Calculated properties

Q: What does OFR2 give for hexagonal Hf6PtAl2 in P-62m (at a pressure of 8 GPa)?
A: The electronic density of states near the Fermi level (within about 0.2 eV) is 0.785 states/eV per atom.

Q: What does r2SCAN+SOC give for trigonal EuMn2Bi2 in P-3m1 (remark: not the ground state)?
A: The electronic density of states near the Fermi level (within about 0.2 eV) is 1.020 states/eV per atom, the largest atomic spin magnetic moment is 6.564 Bohr magnetons and the largest magnitude of the atomic orbital moment μL is 0.230 Bohr magnetons.

Task: estimate the AM05 result for tetragonal CoMoCu in P4/nmm (lattice fixed to that of TiMoCu).
Answer: electronic density of states near the Fermi level (within about 0.2 eV) 0.825 states/eV per atom

Task: estimate the BEEF-vdW result for orthorhombic SbPSe in Immm.
Answer: electronic density of states near the Fermi level (within about 0.2 eV) 0.644 states/eV per atom

Task: estimate the optB88-vdW result for RhGe2 in I4/mcm.
Answer: electronic density of states near the Fermi level (within about 0.2 eV) 0.452 states/eV per atom, Hill-averaged shear modulus GH 45.85 GPa, Young's modulus (Voigt–Reuss–Hill average) 121.9 GPa, elastic stiffness coefficient c11 217.9 GPa, elastic stiffness coefficient c12 67.63 GPa and elastic stiffness coefficient c13 70.10 GPa

Q: What does PBEsol+SOC give for tetragonal Rh2PdAl in I4/mmm?
A: The electronic density of states near the Fermi level (within about 0.2 eV) is 1.210 states/eV per atom and the ⟨vF⟩ is 2.202 10⁵ m/s.

Q: What does DFT-LDA give for orthorhombic Au2Cu in Immm (lattice fixed to that of Au2Ag)?
A: The electronic density of states near the Fermi level (within about 0.2 eV) is 0.298 states/eV per atom and the ⟨vF⟩ is 10.53 10⁵ m/s.

Task: estimate the rev-vdW-DF2 result for tetragonal TiZr2Al in I4/mmm.
Answer: electronic density of states near the Fermi level (within about 0.2 eV) 1.016 states/eV per atom and ⟨vF⟩ 2.828 10⁵ m/s

Task: estimate the r2SCAN-L result for hcp Fe in P6_3/mmc ((11-20) plane strained biaxially by +1.5%, remaining dimensions unchanged).
Answer: electronic density of states near the Fermi level (within about 0.2 eV) 1.325 states/eV per atom, ⟨vF⟩ 3.455 10⁵ m/s, ΔE vs. the undeformed cell 8.714 meV per atom and average of the two in-plane principal stresses (tension taken as positive) 10.21 GPa

Q: What does WC give for orthorhombic Ti2Pd2LiAg in Amm2?
A: The electronic density of states near the Fermi level (within about 0.2 eV) is 0.748 states/eV per atom.

Task: estimate the r2SCAN+rVV10 result for L12 ZrPt3 in Pm-3m (-1.5% biaxial strain in the (001) plane).
Answer: electronic density of states near the Fermi level (within about 0.2 eV) 0.129 states/eV per atom, ΔE vs. the undeformed cell 9.074 meV per atom and average of the two in-plane principal stresses (tension taken as positive) -6.194 GPa

Task: estimate the DFT (PBEsol) result for rhombohedral Y3C in R-3c (lattice fixed to that of Y3O).
Answer: electronic density of states near the Fermi level (within about 0.2 eV) 1.288 states/eV per atom

Task: estimate the GFN1-xTB (tight binding) result for SnGe2Si5 in P3m1.
Answer: electronic density of states near the Fermi level (within about 0.2 eV) 0.110 states/eV per atom

Q: What does DFT (PBEsol) give for tetragonal OsPt4 in I4/m?
A: The electronic density of states near the Fermi level (within about 0.2 eV) is 0.988 states/eV per atom, the Hill-averaged shear modulus GH is 135.6 GPa, the Young's modulus (Voigt–Reuss–Hill average) is 356.0 GPa, the elastic stiffness coefficient c11 is 474.2 GPa, the elastic stiffness coefficient c12 is 229.2 GPa and the elastic stiffness coefficient c13 is 249.6 GPa.

Q: What does r2SCAN meta-GGA give for tetragonal ZrIn3 in I4/mmm (+1.2% equibiaxial strain in (001))?
A: The electronic density of states near the Fermi level (within about 0.2 eV) is 0.359 states/eV per atom, the ⟨vF⟩ is 6.427 10⁵ m/s, the ΔE vs. the undeformed cell is 3.938 meV per atom and the average of the two in-plane principal stresses (tension taken as positive) is 2.184 GPa.

Task: estimate the DFT (PBEsol) result for orthorhombic ordered Ba0.5Sr0.5Zn2 in Imm2.
Answer: electronic density of states near the Fermi level (within about 0.2 eV) 0.611 states/eV per atom, Hill-averaged shear modulus GH 12.80 GPa, Young's modulus (Voigt–Reuss–Hill average) 34.43 GPa, ħω_p (directional average) 3.328 eV, direction-averaged resistivity scaling figure of merit (ρ0λ) 21.66 10⁻¹⁶ Ω m² and isotropic Poisson ratio (VRH) 0.345

Task: estimate the r2SCAN meta-GGA result for L12 TaRh3 (uniaxial [110] strain of -2.4%).
Answer: electronic density of states near the Fermi level (within about 0.2 eV) 0.482 states/eV per atom, ⟨vF⟩ 5.659 10⁵ m/s, ΔE vs. the undeformed cell 12.43 meV per atom and uniaxial stress σ (positive in tension) -11.88 GPa

Q: What does DFT (PBEsol) give for orthorhombic TaNbCN in Pmm2 (lattice fixed to that of TaWCN)?
A: The electronic density of states near the Fermi level (within about 0.2 eV) is 0.482 states/eV per atom, the ⟨vF⟩ is 4.058 10⁵ m/s, the ħω_p (directional average) is 4.747 eV and the direction-averaged resistivity scaling figure of merit (ρ0λ) is 10.05 10⁻¹⁶ Ω m².

Task: estimate the DFT-LDA result for cubic Cu3PSe4 in P-43m.
Answer: electronic density of states near the Fermi level (within about 0.2 eV) 0.293 states/eV per atom, Hill-averaged shear modulus GH 24.81 GPa, Young's modulus (Voigt–Reuss–Hill average) 67.54 GPa, elastic stiffness coefficient c11 101.3 GPa, elastic stiffness coefficient c12 70.90 GPa and elastic stiffness coefficient c44 34.47 GPa

Q: What does BEEF-vdW give for InB3N3As in P3m1?
A: The electronic density of states near the Fermi level (within about 0.2 eV) is 0.175 states/eV per atom.

Task: estimate the HSE06 hybrid DFT result for tetragonal CoNiGa2 in P4/mmm.
Answer: electronic density of states near the Fermi level (within about 0.2 eV) 0.166 states/eV per atom, degree of spin polarisation around EF 24.37 % and largest atomic spin magnetic moment 1.578 Bohr magnetons

Q: What does r2SCAN meta-GGA give for hexagonal NbS in P-6m2 (+2% equibiaxial strain in (10-10))?
A: The electronic density of states near the Fermi level (within about 0.2 eV) is 0.630 states/eV per atom, the ⟨vF⟩ is 5.652 10⁵ m/s, the ΔE vs. the undeformed cell is 13.62 meV per atom and the average of the two in-plane principal stresses (tension taken as positive) is 6.870 GPa.

Q: What does HSE06 hybrid DFT give for orthorhombic PdSn2 in Pnnm?
A: The electronic density of states near the Fermi level (within about 0.2 eV) is 0.327 states/eV per atom.

Task: estimate the HSE06 hybrid DFT result for TaSi3CGe3 in R3m.
Answer: electronic density of states near the Fermi level (within about 0.2 eV) 0.172 states/eV per atom